[r2SCAN meta-GGA] Nb2Se [P4/nmm]: net magnetic moment μ = 0.00 μB per atom
[r2SCAN meta-GGA] AuLaO4Pd [C2/c]: net magnetic moment μ = 0.00 μB per atom
[r2SCAN meta-GGA] Ac3Cu3Bi4 [I-43d]: net magnetic moment μ = 0.00 μB per atom
[r2SCAN meta-GGA] NiO6V2 [P21/c]: net magnetic moment μ = 0.00 μB per atom
[r2SCAN meta-GGA] Be10ScTi [P6/mmm]: net magnetic moment μ = 0.00 μB per atom
[r2SCAN meta-GGA] B4HMn4 [Pmm2] (remark: the magnetic order is undecided): net magnetic moment μ = 1.01 μB per atom
[r2SCAN meta-GGA] Ca2NbO6Sc [P21/c]: net magnetic moment μ = 0.00 μB per atom
[HSE06+D3] Ca2TeBr2 [P-3m1]: net magnetic moment μ = 0.00 μB per atom
[r²SCAN+rVV10] Ti2W [P-3m1]: net magnetic moment μ = 0.00 μB per atom
[r2SCAN meta-GGA] HfCuPS [P3m1]: net magnetic moment μ = 0.00 μB per atom
[DFT (PBEsol)] SbY [Cmcm]: net magnetic moment μ = 0.00 μB per atom
[DFT (PBEsol)] Al6Co5Fe5Si4 [I-4]: net magnetic moment μ = 0.00 μB per atom
[r²SCAN+U] C2CoMgO6 [R-3] (remark: the magnetic order is undecided): net magnetic moment μ = 0.30 μB per atom
[r2SCAN meta-GGA] GaO4Sb [P21/c]: net magnetic moment μ = 0.00 μB per atom
[r2SCAN meta-GGA] GeLiZn2 [Fm-3m]: net magnetic moment μ = 0.00 μB per atom
[r2SCAN meta-GGA] Ge2LuRh [Pnma]: net magnetic moment μ = 0.00 μB per atom
[HSE06 hybrid DFT] LiOsAlH6 [R3]: net magnetic moment μ = 0.00 μB per atom
[r2SCAN meta-GGA] Bi3Ru [Im-3]: net magnetic moment μ = 0.00 μB per atom
[HSE06 hybrid DFT] Ca2H2O [P-3m1]: net magnetic moment μ = 0.00 μB per atom
[r2SCAN meta-GGA] B8Mg3Sc [P6/mmm]: net magnetic moment μ = 0.00 μB per atom
[r2SCAN meta-GGA] C3ScTi3 [Pm-3m]: net magnetic moment μ = 0.00 μB per atom
[HSE06 hybrid DFT] MnGa2GeN4 [Pmn21]: net magnetic moment μ = 0.00 μB per atom
[r2SCAN meta-GGA] Cd3Li2S3SiTe3 [P1]: net magnetic moment μ = 0.00 μB per atom
[r2SCAN meta-GGA] CuTaTe6W2 [Cmc21]: net magnetic moment μ = 0.00 μB per atom
[r2SCAN meta-GGA] Ba3FeMo2O9 [P4/mmm]: net magnetic moment μ = 0.00 μB per atom
[HSE06 hybrid DFT] Fe2O3 [C2/m]: net magnetic moment μ = 0.00 μB per atom; vs experiment: Fe2O3 (γ (maghemite), cubic): saturation moment per atom = 0.48 μB
[r2SCAN meta-GGA] Ga2O [P-3m1]: net magnetic moment μ = 0.00 μB per atom
[DFT (PBEsol)] Co3P [P4/nmm] (remark: the magnetic order is undecided): net magnetic moment μ = 0.43 μB per atom
[r2SCAN meta-GGA] AuO [Pbcn]: net magnetic moment μ = 0.00 μB per atom
[r2SCAN meta-GGA] Zr2NbCdB4 [P-6m2]: net magnetic moment μ = 0.00 μB per atom
[r2SCAN meta-GGA] AuInO2 [R-3m]: net magnetic moment μ = 0.00 μB per atom
[r2SCAN meta-GGA] Au6Li4RhSi6 [Im-3m]: net magnetic moment μ = 0.00 μB per atom